First-principles data

Compound, Space group, Case, experiment, Theory, Remark, Result
TiMoCo6, I4/mmm, -, -, r²SCAN, -, unit-cell edge length a 5.011 Å; unit-cell parameter c 7.097 Å; ρ 9.268 g/cc; avg. NN distance rNN 2.506 Å
FeAuSb4, P2/m, -3% equibiaxial strain in (001), -, r²SCAN, -, V/N 21.9 A^3/atom
La4SnSe3, I4/mmm, "ε_[110] = -1.5%, uniaxial", -, r²SCAN, -, "N(E) within ~0.2 eV of EF 0.425 states/eV per atom; total energy per atom referenced to zero strain 1.597 meV per atom; uniaxial stress (+ tensile, − compressive) -1.113 GPa"
In3Al2As5, R3m, -, -, r²SCAN, -, V/N 26.1 A^3/atom
Tl2SnSe3, P-1, -, -, PET-OMAD-S (machine-learned potential), without LO-TO splitting, highest-frequency Γ mode without LO–TO splitting 241 cm-1
PbPtF6, R-3m, -, -, SevenNet-0 (machine-learned potential), -, V/N 14.3 A^3/atom
Al4SiC4, P63mc, at 3 GPa, -, PBEsol+D3(BJ), -, me* 0.32 m₀
Zr2CoZn, P4/mmm, -, -, PET-OMat-S (machine-learned potential), not the ground state, bulk modulus K 113 GPa
ZrS3 (zirconium trisulphide), Cmcm, -, "ZrS3 (ZrSe3 type, P21/m): smallest direct gap 2.57 eV (single crystal, E perpendicular to b, optical absorption)", MN12-SX, -, calculated smallest valence-to-conduction band gap at the same k-point 2.020 eV
VPt8, I4/mmm, -, -, PBEsol, -, calculated bandgap 0.00 eV
BaAg2GeSi, I4mm, -, -, PET-OMat-S (machine-learned potential), -, lowest zone-centre optic mode frequency (negative when imaginary) 60.19 cm-1
ScAuHg, P4/mmm, -, -, TM, -, E_form -0.53 eV per atom
Ca2SnBiO6, R3, -, -, r²SCAN, -, E_form -2.22 eV per atom
In3GaSb4, P4/mmm, -, -, MS-B86bl, -, V/N 27.0 A^3/atom
CsKInBi, R3m, at 0.5 GPa, -, HSE12s, -, calculated bandgap 0.60 eV
CdSe (cadmium(II) selenide), R-3m, with the lattice vectors of CdTe, unstrained CdSe (P63mc): bulk modulus 53.2 GPa (ultrasonics), rev-vdW-DF2, -, bulk modulus K 6 GPa
Ba2SrTi3O9, Cm, shear strain of +4.5% between the [001] and [100] directions, -, TPSS, doubtful, hole eff. mass (directional harmonic avg.) 1.333 m₀
Cu5WSi4, P4/mmm, -, -, PET-OMat-S (machine-learned potential), -, E_form 0.26 eV per atom
PbGa2, I4/mmm, -, -, r²SCAN, -, C33 57.58 GPa; C44 4.20 GPa; νH 0.455; longitudinal wave velocity of the polycrystalline aggregate 2.533 km/s; aggregate shear-wave velocity VS 0.729 km/s; Debye temperature from elastic wave velocities 87.19 K
Ir5Sn2, P4/mmm, -, -, PBEsol, -, lowest zone-centre optic mode frequency (negative when imaginary) 54.78 cm-1
Sc2CoRh3Sn2, Fmmm, -, -, optB88-vdW, -, calculated bandgap 0.00 eV
V2TiWS8, Pmm2, -, -, r2SCAN+D3(BJ), -, V/N 17.9 A^3/atom
PbMn2F6, P-31m, ferromagnetic (11-20) planes stacked antiferromagnetically, -, PBEsol0, -, calculated bandgap 5.33 eV
V6RhGa, Pm-3, -2.25% equibiaxial strain in (110), -, r²SCAN, -, ρ 7.589 g/cc; avg. NN distance rNN 2.403 Å; shortest center-to-vertex distance in the Ga coordination polyhedron 2.617 Å; longest center-to-vertex distance in the Ga coordination polyhedron 2.686 Å; strain component in the direction normal to (110) 2.100 %
RbNaPo, P4/nmm, -, -, r²SCAN, -, median energy of optical transitions 4.767 eV
AlGaN2, P3m1, P3m1 order with 50% unlike pairs, -, r²SCAN, -, unit-cell edge length a 3.145 Å; unit-cell parameter c 10.19 Å; ρ 4.743 g/cc; avg. NN distance rNN 1.905 Å
Nb3InO9, P6mm, with the lattice vectors of W3InO9, -, r²SCAN, -, calculated bandgap 0.00 eV
VHfS4, I-4, in the ferromagnetic phase, -, r²SCAN, "doubtful: the average over energy may be far from the value at the Fermi level itself, and can even change the other way", N(E) within ~0.4 eV of EF 0.278 states/eV per atom
V2Pt2S6TeSe, P1, -, -, HSE06+D3(BJ), doubtful, calculated bandgap 0.30 eV
TiMoFe2As4, Pm, -, -, PET-OMat-S (machine-learned potential), -, bulk modulus K 119 GPa
Zr2Ge, P4/nmm, -, -, r²SCAN, -, E_form -0.73 eV per atom
Cr3IrN, Pm-3m, -, -, PET-OMat-S (machine-learned potential), -, lowest zone-centre optic mode frequency (negative when imaginary) -87.50 cm-1